{"formula": "NbScP(010) surface", "sg": "Pnma", "case": "7.1-Å-thick slab", "xc": "HSE06", "vacuum work function [eV]": 3.7}
{"formula": "HfNb2Mo8", "sg": "C2/m", "case": "(110) surface, 9.3 Å film", "xc": "PBEsol", "vacuum work function [eV]": 3.9}
{"formula": "CrV₈(100) surface", "sg": "I4/mmm", "case": "17.7-Å-thick slab", "xc": "r2SCAN", "vacuum work function [eV]": 3.8}
{"formula": "V", "sg": "Im-3m", "case": "(111) surface, 16.2 Å film", "xc": "LDA", "vacuum work function [eV]": 4.1, "experiment": "V (Im-3m): work function = 4.3 eV (bulk)"}
{"formula": "MoSi₂", "case": "(101)-oriented slab, approx. thickness 12 Å, Al instead of the outermost Si", "xc": "HSE06", "vacuum work function [eV]": 4.4}
{"formula": "Pd₄W(001) surface", "sg": "I4/m", "case": "3.8-Å-thick slab", "xc": "r2SCAN", "vacuum work function [eV]": 5.0}
{"formula": "Sn₄AuNi₂(101̄1) surface", "sg": "R3̄m", "case": "3.6-Å-thick slab", "xc": "r2SCAN+rVV10", "vacuum work function [eV]": 4.3}
{"formula": "Al₂AgAu₂Ca(112̄0) surface", "sg": "P3̄m1", "case": "8.9-Å-thick slab", "xc": "r2SCAN+SOC", "vacuum work function [eV]": 4.2}
{"formula": "URu2Si2", "sg": "I4/mmm", "case": "(100) surface, 8.2 Å film", "xc": "N12", "remark": "not the ground state", "vacuum work function [eV]": 4.0}
{"formula": "Al₂La₂Ge(100) surface", "sg": "Cmcm", "case": "4.1-Å-thick slab", "xc": "PBEsol", "remark": "doubtful: the cells may differ in a second way, such as a distortion that only some of them made, so their differences needn't come from the stated change", "vacuum work function [eV]": 3.1}
{"formula": "BiCoLa₃(100) surface", "sg": "I4/mcm", "case": "14.9-Å-thick slab", "xc": "HSE06", "vacuum work function [eV]": 2.2}
{"formula": "Al₅Fe₆Mn", "case": "(010)-oriented slab, around 12 Å thick, {110} surface in the parent cubic setting, substitutional Mg on the outermost Al sites", "xc": "PBEsol", "vacuum work function [eV]": 3.7}
{"formula": "Cr₆Ta₇", "case": "(101̄1)-oriented slab, approx. thickness 8 Å, Fe instead of the outermost Cr", "xc": "WC", "vacuum work function [eV]": 3.8}
{"formula": "InCu₂Hf(110) surface", "sg": "Fm3̄m", "case": "4.5-Å-thick slab", "xc": "WC", "vacuum work function [eV]": 4.0}
{"formula": "VZrTe₄", "case": "neutral tellurium vacancy defect (next to 1 V and 2 Zr) in a sheet, periodic cell with 36 atoms", "xc": "PBEsol", "remark": "doubtful", "vacuum work function [eV]": 4.8}
{"formula": "HfZrN2", "sg": "C2/m", "case": "(010) surface, 7.9 Å film", "xc": "PBEsol", "vacuum work function [eV]": 3.9}
{"formula": "RhIr₂(001) surface", "sg": "Immm", "case": "16.2-Å-thick slab", "xc": "r2SCAN+SOC", "vacuum work function [eV]": 4.8}
{"formula": "AlBa₂(110) surface", "sg": "C2/m", "case": "8.8-Å-thick slab", "xc": "r2SCAN+rVV10", "remark": "doubtful: a label or description may not fit the structure that was computed", "vacuum work function [eV]": 2.3}
{"formula": "SnNiRhLaSb(100) surface", "sg": "P4/nmm", "case": "8.8-Å-thick slab", "xc": "SG4", "vacuum work function [eV]": 3.9}
{"formula": "PtRb₂Te₂(100) surface", "sg": "Immm", "case": "10.0-Å-thick slab", "xc": "r2SCAN+SOC", "remark": "doubtful", "vacuum work function [eV]": 3.3}
{"formula": "WTa₅(010) surface", "sg": "Cmmm", "case": "20.8-Å-thick slab", "xc": "r2SCAN+SOC", "vacuum work function [eV]": 4.9}
{"formula": "MgZn2-type Mg₂Ba(101̄0) surface", "case": "11.3-Å-thick slab", "xc": "N12", "vacuum work function [eV]": 2.2}
{"formula": "Pd₃PtMg₂(010) surface", "sg": "Cmmm", "case": "18.2-Å-thick slab", "xc": "r2SCAN+SOC", "vacuum work function [eV]": 4.4}
{"formula": "V4C2PS", "sg": "P-6m2", "case": "(11-20) surface, 7.6 Å film", "xc": "r2SCAN", "vacuum work function [eV]": 5.1}